Calculated properties

Formula  Symmetry  Case  experiment  Method  Remark  Result
Al5HoNi2(103) surface  Immm  no spin  -  r2SCAN meta-GGA  -  work function φ 4.34 eV
Ni4PtU(111) surface  F-43m  -  -  r2SCAN meta-GGA  on the Pt side of (111), O next to Ni and U, H to Pt  energy barrier for H2O dissociation from the molecularly adsorbed state (r²SCAN) 0.41 eV; r2SCAN saddle-point energy for H2O dissociation -0.357 eV
LTO La2NiO4  -  -  La2NiO4 (Fmmm): density 7.02 g/cm³ (powder, 298 K, from literature cell parameters, X-ray density)  r2SCAN meta-GGA  -  ρ_calc 7.02 g/cm3; energy above the convex hull of competing phases -5 meV atom⁻¹; crystal binding energy relative to isolated atoms 6.38 eV atom⁻¹
CdHg2MgSe4  I-42m  K_i center  -  the study of a defect (r²SCAN+rVV10, against HSE06's band edges)  -  ΔHf of the defect at EF = E_VBM + Eg/2 in its most favorable growth limit 1.16 eV; formation energy of the interstitial with the Fermi level at midgap, referenced to the pure element -0.99 eV
ThSi2  P6/mmm  (10-10) surface  -  r2SCAN meta-GGA  -  work function φ 4.39 eV
Cu5La2Pd(001) surface  P21/m  -  -  r2SCAN meta-GGA  -  specific surface energy 0.96 J/m^2
Ta3W2  I4/mmm  (112) surface  -  DFT (PBEsol)  -  work function φ 4.37 eV
Cu2Ge2Sr  I4/mmm  -  -  r2SCAN meta-GGA  -  shear elastic modulus 48 GPa; E 120 GPa
C4Nb5Zr  C2/m  -  -  DFT-LDA  -  volume per atom 13.0 Å3/atom
PbFCl-type BaBrF  -  -  -  r2SCAN meta-GGA  -  ΔEf -3.44 eV atom⁻¹
Al2Ge2Mg(0001) surface  P-3m1  -  -  r2SCAN meta-GGA  -  work function φ 4.04 eV
Ca7Ge16O40Zn  Cm  -  -  r²SCANh  -  volume per atom 10.7 Å3/atom